Y2Nb4Ga3C3 (space group C2/c); r2SCAN; Y atomic magnetic moment μ(Y) 0.04 μ_B
MgAg6Zn5 (space group Cmmm); r2SCAN; ωp 8.23 eV; rms electron group velocity at EF 13.1 ×10⁵ m/s; interconnect figure of merit ρλ 9.84 ×10⁻¹⁶ Ω m²; plasma frequency along the direction where it is lowest 7.97 eV; largest principal value of ωp 8.65 eV; resistivity × MFP along the best axis 9.09 ×10⁻¹⁶ Ω m²
KPbTaSe4 (space group P21/m); r2SCAN+rVV10; volume per atom 31 Å^3/atom
SrIrAs (space group I41md); r2SCAN; density of electronic states at εF 0.48 per eV per atom
C4H7NO6P2S2 (space group P-1); HSE06; computed direct gap Eg^dir 3.97 eV; computed fundamental gap including spin–orbit effects 3.87 eV
C10H22Cl4N2Pd (space group P21/c); r2SCAN+rVV10; density-of-states mass of conduction electrons 13 m_0; conduction band effective density of states Nc at 300 K 1.2e+21 cm⁻³; gap to the next-higher conduction band 0.00 eV; hole mass 10 m_0; density of states effective mass of holes 9.1 m_0; valence band effective density of states Nv at 300 K 6.8e+20 cm⁻³
NbPt2Cu (space group I4/mmm); r2SCAN; Im ε_inter at ħω = 3 eV 28; Im ε_inter at ħω = 5 eV 9.5
K3Hg2CdF9 (space group P-3m1); r2SCAN; F 2p orbital occupancy per atom 5.8; F 2p-band center vs. VBM (occupied states) -2.81 eV
BaGdF5 (space group C2/c); r2SCAN; volume per atom 15 Å^3/atom
V3Rh2Ir3 (space group Immm); r2SCAN; σ_abs/V for a small spherical nanoparticle in water at λ = 400–700 nm 6.6 μm²/μm³; σ_abs/V for a small spherical nanoparticle in water at λ = 700–1350 nm 2.7 μm²/μm³
YInSe3 (space group R3m); r2SCAN+rVV10; elastic shear modulus 18.5 GPa; E 47.4 GPa; lateral contraction ratio ν 0.28; mass density 5.12 g/cm3; modulus of hydrostatic compression 34.2 GPa; A^U 1.2
RbZnIBr2 (space group P21/m); r2SCAN+rVV10; volume per atom 37 Å^3/atom
ScZrNiRu (space group Pmmm); r2SCAN; magnitude of the Zr quadrupole coupling constant 16.0 MHz; highest Zr NQR frequency 4.78 MHz; EFG tensor eigenvalue Vzz for Ni 0.48 ×10²¹ V/m²; asymmetry parameter of the electric field gradient at Ni 0.86; magnitude of the Ni quadrupole coupling constant 1.89 MHz; highest Ni NQR frequency 1.05 MHz
Hf4NiPd (space group P4/mcc); r2SCAN; average QTAIM charge of Hf 0.82 e; average QTAIM charge of Ni -1.71 e; average QTAIM charge of Pd -1.56 e
TbPd2Sn (space group Fm-3m); r2SCAN; optical dielectric constant (real part, 633 nm) -4.6; Im(ε) at 633 nm 12
K4Ge9O20 (space group I41/a); r2SCAN; O 2p orbital occupancy per atom 5.0; O 2p-band center vs. VBM (occupied states) -2.06 eV